## Al(CH3CH(CH2)CH3)2(Me-amd)/Al3Sc(111) (Al/Sc-terminated), Me-amd: N,N'-dimethylacetamidinate
optB88-vdW//rev-vdW-DF2 results
remark: the same calculation in rev-vdW-DF2 missed its lab check on binding energies
ΔG of adsorption at 200 °C and a pressure of 10 Pa, harmonic adsorbate model: -0.01 eV
ΔG of adsorption at 300 °C and a pressure of 10 Pa, harmonic adsorbate model: 0.34 eV
ΔG of adsorption at 400 °C and a pressure of 10 Pa, harmonic adsorbate model: 0.68 eV

## the gas-phase ion-pair formation e⁻ + Os(OH)2 → Os(OH)⁺ + OH⁻ + e⁻
PBE0-D3(BJ)//ωB97X-D3(BJ) results
remark: not checked against measurements; a ground state's spin is unsure
0 K thermochemical limit for the reaction: 10.95 eV

## gaseous ZrF2Cl, name: chlorodifluorozirconium
ωB97M-V without VV10//ωB97X-D3(BJ) results
remark: not checked against measurements
electronic contribution to the mean static polarizability: 8.51 Å3

## cristobalite-like germanium(IV) selenide [I-42d, no. 122], As atom occupying a Se lattice site (AsSe), with the pure elements as reservoirs
r2SCAN+rVV10 with HSE06 band edges results
remark: not checked against measurements
formation energy ΔEf with the Fermi level at the center of the bandgap: 1.27 eV
stable charge state q at midgap EF: 0.00 e

## pre-reaction complex of the gas-phase insertion NbCl5 + SiH2 → Nb(SiH2Cl)Cl4, singlet
ωB97M-V//ωB97X-D3(BJ) results
remark: not checked against measurements
relative enthalpy ΔH at 298 K (isolated reactants taken as zero): -112.0 kJ/mol

## Ru(0001), with a quarter layer of O in hcp hollows (2×2), N atom (in C6H14NSi; bonded to 2 C and Si) of reacted SiH3(NiPr2) (split into C6H14NSi (on O and Ru) and 3 × H (on Ru)), coverage 0.99 per nm²
RPBE ΔSCF on r2SCAN+rVV10 geometries results
remark: not checked against measurements; other products may be lower
N 1s core-level shift (CLS) referenced to N coordinated by 2 C and Si in gas-phase SiH3(NiPr2), aligned to the vacuum level by adding the adsorbate-free surface's work function: -0.89 eV

## hexagonal lanthanum(III) oxide [P-3m1, no. 164], oxygen divacancy (VO–VO), charge -2, spin 1, on the O site with 6 La at a mean 2.73 Å and the O site with 4 La at a mean 2.39 Å, about Cs symmetry, nucleus: La with 7 O at 2.32 to 2.74 Å, 6.64 Å from the atom with the most spin, mean of 2 alike
HSE06 results
remark: hardly checked against measurements for such a metal; the orbital term is left out, and may be large; the isotropic part lacks core polarization
A_iso(¹³⁹La): 9.71 MHz
anisotropic HF constant b of ¹³⁹La (defined by A∥ = a + 2b): -0.16 MHz

## gas-phase reaction Si(CH3)3(N(CH3)2) → SiH(CH3)3 + CH3NCH2
RPBE//PBE0-D3(BJ) results
remark: the same calculation in ωB97M-V missed its lab check on main-group barriers
activation enthalpy at 298 K (one step): 307.3 kJ/mol

## InGaZnO4 (amorphous), O atom (bonded to 4 Zn; 2.98 Å from the defect) at an O vacancy holding one H (charge +1; as H on metal; the missing O was bonded to 3 In and 1 Zn; nearest metals In at 2.1 Å, In at 2.3 Å, In at 2.4 Å, Zn at 2.4 Å and Zn at 3.0 Å)
LAK on r2SCAN geometries results
remark: such values missed their lab check; a learned potential made the glass
¹⁷O NMR quadrupolar coupling parameter C_Q: 3.34 MHz

## the Si vacancy on Ca-terminated CrB-type CaSi(010), ideal cut, lowest-energy termination
RPBE + transition-state theory with r2SCAN vibrations results
remark: the same calculation in r2SCAN missed its lab check on pure metals' adatoms; uses lower magnetic states in which it wasn't relaxed
decimal logarithm of the defect diffusivity in cm²/s for surface migration along [001] at 300 °C: -17.5
decimal logarithm of the thickness-weighted surface mass diffusivity δD in cm³/s at 100 °C, [001] direction, in the stoichiometric crystal: -47.2
decimal logarithm of the thickness-weighted surface mass diffusivity δD in cm³/s at 300 °C, [001] direction, in the stoichiometric crystal: -33.8
decimal logarithm of the thickness-weighted surface mass diffusivity δD in cm³/s at 400 °C, [001] direction, in the stoichiometric crystal: -30.1

## isolated system of one neutral aluminum atom and one neutral antimony atom, lowest electronic state found, relative to the separate atoms
scalar-relativistic MP2 results
remark: not checked against measurements
interaction energy at a separation of 0.6 Å: 736.2 eV
interaction energy at a separation of 0.7 Å: 456.2 eV
interaction energy at a separation of 0.8 Å: 279.8 eV
interaction energy at a separation of 0.9 Å: 172.3 eV
interaction energy at a separation of 1 Å: 108.8 eV
interaction energy at a separation of 1.1 Å: 70.75 eV

## BH2OC(CH3)(CHC(CH3)(O))/Rh(111)
detailed balance with unit sticking on rev-vdW-DF2 results
remark: this method missed its lab check on binding energies; some starts fell apart, so it may be short-lived
log10(k_des/s⁻¹) at 200 °C: -1.7
log10(k_des/s⁻¹) at 300 °C: 1.9
log10(k_des/s⁻¹) at 400 °C: 4.4

## amorphous In-Ga-Zn-O (In:Ga:Zn = 1:3:2), Ga atom (bonded to 4 O at 1.82 to 1.92 Å), defect-free, quenched sample 1
r²SCAN results
remark: such values missed their lab check; a learned potential made the glass
C_Q (e²qQ/h) of ⁷¹Ga: -15.5 MHz
EFG asymmetry parameter η: 0.76

## OH-terminated a-MoO3 (4.1 OH/nm²) as a model for molybdenum native oxide, inhibitor layer of pyridine (bound by pyridine → C5H4N* + H*), 1.46 nm² cell, 0.7 molecules per nm²
r2SCAN+rVV10 results
remark: its electronic state is in doubt; one patch of a glass that a learned potential made; sensitive to the site; some protons have moved; this layer may not form
θ_vdW: 0.16
diameter of the largest gap in the layer: 9.6 angstrom
mean vertical distance from the surface to the molecules' topmost atoms: 2.5 angstrom

## layered hexagonal (held flat) Al0.83Sc0.17N with La on 4.17% of the cation sites, stress-free, one quasi-random Al38Sc8La2N48 cell
LDA results
remark: not checked against measurements
lattice constant a: 3.393 angstrom
c-axis lattice parameter: 4.235 angstrom

## gas-phase dissociative electron attachment e⁻ + La(vinyl)Cl2 → LaCl2⁻ + C2H3
ωB97M-V//ωB97X-D3(BJ) results
remark: not checked against measurements
0 K thermochemical limit for the reaction: 2.27 eV

## CH2NH(ads) → CHNH(ads) + H(ads) on Al-terminated Al3Ta(110)
harmonic transition-state theory on r2SCAN+rVV10//rev-vdW-DF2 results
remark: the same calculation in rev-vdW-DF2 missed its lab check on barriers; a lower minimum than the products' lies just after the saddle
lg(k_rev/s⁻¹) at 300 °C, site-normalised, unit coverages: 9.5

## a-SiO2 (4.1 OH/nm²), etch step (*O)SiF3 + CF4(g) → *OCF3 + SiF4(g) (CF4 breaking the last Si-O back bond; once the site has reacted with 2 HF), at the Si that starts bonded to F at 1.56, F at 1.57, F at 1.57 and O at 1.60 Å, whose 1.60 Å bond breaks, 1.45 nm² cell
HSE06-D3(BJ)//r2SCAN+rVV10 with a ωB97M-V cluster correction results
remark: not checked against measurements; one patch of a glass that a learned potential made; one site of one small amorphous model; the surface is metastable, as it has a lower form
adsorption energy E_ads before reaction (negative = exothermic): -0.20 eV
overall reaction energy (isolated reactants to isolated products): 0.16 eV
energy of reaction from infinitely separated reactants to surface-bound products prior to desorption: -0.11 eV

## amorphous In-Ga-Zn-O (In:Ga:Zn = 4:1:1), Ga atom (neighbours O at 1.81, 1.81, 1.87 and 1.88 Å; nearest metal Ga at 3.11 Å), defect-free, quenched sample 2
LAK ΔSCF on r2SCAN geometries results
remark: not checked against measurements; a learned potential made the glass
Ga 2p core-level binding energy shift relative to the Ga average in the defect-free film: -0.14 eV

## the gas-phase ion-pair formation e⁻ + Sn(NH2)4 → Sn(NH2)3⁺ + NH2⁻ + e⁻
r2SCAN-D4//ωB97X-D3(BJ) results
remark: not checked against measurements; a structure keeps a stray imaginary mode
0 K thermochemical limit for the reaction: 9.04 eV

## the gas-phase ligand exchange SiH2Cl2 + Al(CH3)3 → SiHCl2CH3 + AlH(CH3)2
PBE0-D3(BJ)//ωB97X-D3(BJ) results
remark: not checked against measurements
activation enthalpy at 298 K relative to the separated reactants on the singlet surface: 46.7 kJ/mol

## the gas-phase dissociative electron attachment e⁻ + GeH3(NEtMe) → GeH2(NEtMe) + H⁻
PBE0-D3(BJ)//ωB97X-D3(BJ) results
remark: not checked against measurements
0 K thermochemical limit for the reaction: 2.60 eV

## Σ75 (7-51)[11-2] symmetric tilt grain boundary in fcc Au
RPBE results
remark: the same calculation in r2SCAN missed its lab check; a lower structure may exist; may depend on the cell's size; the boundary is a wide layer
GBE (grain boundary energy): 0.296 J/m2

## amorphous In-Ga-Zn-O (In:Ga:Zn = 2:1:2), In atom (bonded to 5 O and 1 H; to 6 O without the defect; 2.30 Å from the defect) at an O vacancy holding two H (charge +2; as one H on metal and a hydroxyl; the missing O was bonded to 3 In and 1 Ga; nearest metals Ga at 1.8 Å, In at 2.3 Å, In at 2.5 Å, In at 2.5 Å and Ga at 3.6 Å)
HSE06 on r2SCAN geometries results
remark: such values missed their lab check, which had only other elements; a learned potential made the glass
¹¹⁵In quadrupolar coupling constant C_Q: 107 MHz